formula & space group & method & result \\
\hline
NiB2SiO6 & R-3 & DFT (PBEsol) & magnetic moment 0.20 Bohr magnetons per atom \\
CsRbCaFeH6 & P3m1, no. 156 & HSE06 hybrid DFT & calculated minimum direct energy gap 2.267 eV; arithmetic mean of the Voigt and Reuss shear moduli 10.85 GPa; Hill-averaged Young's modulus 26.79 GPa; C11 28.25 GPa; C12 9.55 GPa; C13 1.42 GPa \\